First-principles data

According to r2SCAN with HSE06's shift, amorphous Sb39Te61 (remark: a learned potential made the glass) has a refractive index at 1550 nm of 5.141.
According to r2SCAN with HSE06's shift, amorphous Ge49Te33Se18 (remark: a learned potential made the glass) has a refractive index at 1550 nm of 4.436.
At the r2SCAN with HSE06's shift level, glassy Ge0.05Se0.35S0.6 (remark: a learned potential made the glass) shows a refractive index at 1550 nm of 2.228.
According to r2SCAN with HSE06's shift, glassy Ge0.5Sb0.06Te0.44 (remark: a learned potential made the glass) has a refractive index at 1550 nm of 4.956.
At the r2SCAN with HSE06's shift level, amorphous As39Sb17In13S31 (remark: a learned potential made the glass) shows a refractive index at 1550 nm of 4.027.
According to r2SCAN with HSE06's shift, amorphous Ge34Se50Te16 (remark: a learned potential made the glass) has a refractive index at 1550 nm of 2.963.
At the r2SCAN with HSE06's shift level, amorphous Sb32As27Te27Se14 (remark: a learned potential made the glass) shows a refractive index at 1550 nm of 4.587.
At the r2SCAN with HSE06's shift level, glassy As0.5Te0.26Se0.24 (remark: a learned potential made the glass) shows a refractive index at 1550 nm of 3.635.